First-principles data

Crystal	Case	Theory	Remark	Result
(101) face of alpha-cristobalite SiO2 carrying 4.9 hydroxyls per square nanometre as single silanols	W atom (in C8H19N2OW; bonded to 2 N and O, and to O of the surface) of the adsorbed product of the step O-W(NtBu)2(NMe2)* + H2O → O-W(NtBu)2(OH)* + HNMe2 (earlier: W(NtBu)2(NMe2)2 binds at O-H and loses NMe2 as HNMe2), adsorbed at a surface density of 0.61 × 10¹⁴ per cm²	HSE06 ΔSCF on r2SCAN+rVV10 geometries	not checked against measurements; the product may have lower forms; less sure for a transition metal in a compound	core-level W 4f7/2 binding-energy shift (relative to W bonded to 4 N in gaseous W(NtBu)2(NMe2)2) 1.23 eV
interstitial F in amorphous InGaZnO4 (cooled at 3 K/ps)	at a site where it rests at charge -1 as a fluoride ion, with F bonded to In at 2.17 Å, In at 2.23 Å, Zn at 2.47 Å, Fermi level at the conduction band minimum, against ½F2	r2SCAN meta-GGA	a learned potential made the glass; not checked against measurements; one site in one model	formation energy (charge -1) -3.02 eV